Calculated properties

[r2SCAN+rVV10 with HSE06 band edges] film of trigonal BaMg2P2 (10-11) on orthorhombic SiSe2 (010): valence offset (film less substrate) = 2.21 eV, conduction offset (film less substrate) = 1.31 eV